Computed values

V3Co4Zn [P4/mmm, No. 123] by DFT (r2SCAN) → Im ε_inter at ħω = 3 eV 28, Im ε_inter at ħω = 5 eV 7.7
AgGe2AsS6 [C2/c, No. 15] by DFT (r2SCAN) → silver 4d occupation number per atom 9.8, Ag 4d-band center vs. VBM (occupied states) -3.22 eV, germanium 4s occupation number per atom 1.2, Ge 4s-band center vs. VBM (occupied states) -10.43 eV, germanium 4p occupation number per atom 2.1, arsenic 4s occupation number per atom 1.9
SrLa2Br8 [C2/m] by r2SCAN+rVV10 → volume per atom 32.8 A^3/atom
RbLaGe(CN2)4 [I-4, No. 82] by DFT (r2SCAN) → germanium 4s occupation number per atom 0.7, Ge 4s-band center vs. VBM (occupied states) -9.42 eV, germanium 4p occupation number per atom 1.3, Ge 4p-band center vs. VBM (occupied states) -5.90 eV, carbon 2p occupation number per atom 2.0, C 2p-band center vs. VBM (occupied states) -4.35 eV
SrAu8Al4 [I4/mmm, No. 139] by DFT (r2SCAN) → DOS at EF with SOC 0.34 per eV per atom
C12H18N2O4 [P21, No. 4] by r2SCAN+rVV10 → CBM effective mass 26.00 m_0
C11H15N3O5 [P-1, No. 2] by r2SCAN+rVV10 → energy above the hull (EAH) 186 meV atom⁻¹, atomization energy per atom 4.75 eV/atom, ρ_calc 1.52 g cm⁻³
BaMgSbH [P3m1, No. 156] by r2SCAN+rVV10 → energy above the hull (EAH) 0.0 meV atom⁻¹, atomization energy per atom 3.21 eV/atom, ρ_calc 4.66 g cm⁻³, formation energy per atom including spin-orbit coupling -0.920 eV/atom
Sc5Pd2Bi [I4/mcm] by DFT (r2SCAN) → shear modulus μ 22.1 GPa, tensile modulus 60.6 GPa, Poisson's ratio ν 0.37, ρ_calc 6.23 g cm⁻³, B 80.6 GPa, universal elastic anisotropy (AU) 2.8
V3Al [Fm-3m] by DFT (r2SCAN) → DOS effective mass md* of the conduction band 2.5 m_0, NC (300 K) 1e+20 cm⁻³, ΔE to next CB (same spin) 0.67 eV, mh* 0.71 m_0, hole DOS mass mdh 4.2 m_0, effective valence band density of states (300 K) 2.2e+20 cm⁻³
NbRh2Au [P4/mmm, No. 123] by DFT (r2SCAN) → ΔHf -0.38 eV/atom
C4H8ClLiO2 [P212121, No. 19] by hybrid DFT (HSE06) → computed minimum direct band gap 7.12 eV, computed Eg^SOC 7.08 eV
YMn2Al [Pmc21] by DFT (r2SCAN) → yttrium 4d occupation number per atom 2.2, mean energy of the filled yttrium 4d states measured from the Fermi level -1.97 eV, manganese 3d occupation number per atom 5.6, mean energy of the filled manganese 3d states measured from the Fermi level -3.12 eV, aluminum 3p occupation number per atom 2.6, mean energy of the filled aluminum 3p states measured from the Fermi level -2.33 eV
Fe5Zn2B2 [Cmce, No. 64] by DFT (r2SCAN) → shortest B–B distance 1.79 Å, distance between the nearest iron and boron atoms 2.11 Å, distance between the nearest iron and zinc atoms 2.52 Å
PtHI [Ama2] by r2SCAN+rVV10 → EFG Vzz (H) -0.76 ×10²¹ V/m², quadrupole asymmetry parameter for hydrogen 0.56, H quadrupolar coupling magnitude 0.053 MHz, frequency of the uppermost H NQR line 0.047 MHz, EFG Vzz (I) -54.2 ×10²¹ V/m², quadrupole asymmetry parameter for iodine 0.38
Nb2WSeS5 [Cm, No. 8] by r2SCAN+rVV10 → ΔHf -1.06 eV/atom
Ni9CuSb2 [P4/mmm, No. 123] by DFT (r2SCAN) → DOS at EF with SOC 0.40 per eV per atom
PS2F [Pnna, No. 52] by r2SCAN+rVV10 → B0 18 GPa
RbLiHo2O4 [Cmcm, No. 63] by DFT (r2SCAN) → hole effective mass along [001] 2.3 m_0, mh* along a 5.0 m_0, hole effective mass along the b axis 19 m_0
β-Sn2P2O7 [P-1] by DFT (r2SCAN) → VB1–VB2 splitting 0.13 eV
SrGa2P2 [P21/c, No. 14] by r2SCAN shifted to the HSE06 gap → computed onset energy in excess of the band gap Eg 0.33 eV, direct absorption onset at α = 10 μm⁻¹ 2.39 eV, direct absorption coefficient at 589 nm 1.9 per μm, maximum theoretical PV efficiency for a 0.5-micrometer-thick absorber (direct absorption only) 18.1 %
LaNiNpO6 [P-31c, No. 163] by hybrid DFT (HSE06) → computed bandgap energy 2.52 eV
Sr8PdAu2 [C2/m] by DFT (r2SCAN) → shear modulus μ 8.9 GPa, tensile modulus 23.5 GPa, Poisson's ratio ν 0.32, ρ_calc 4.29 g cm⁻³, B 21.5 GPa, universal elastic anisotropy (AU) 1.0
LiCaN [Pnma, No. 62] by DFT (r2SCAN) → average partial charge on lithium by Bader partitioning 0.84 e, average partial charge on calcium by Bader partitioning 1.38 e, average partial charge on nitrogen by Bader partitioning -2.22 e